scandium hafnium nitride (ScHfN) (#156) | r2SCAN | maximum on-site magnetic moment 0.11 μB | J$_s$ 0.08 T | abs((N_↑ − N_↓)/(N_↑ + N_↓)) at E$_F$ 55 %
LiCdAlTe3 (Cm) | HSE06 | V/N 31.6 Å³/atom
intermetallic BaRu$_2$Ga$_9$ (#191), (20$\bar{2}$1) surface, slab: large | RPBE | ΔE_O (RPBE) -0.64 eV
barium peroxide (#205) | r2SCAN+rVV10 | net magnetization 0.00 μ_B/atom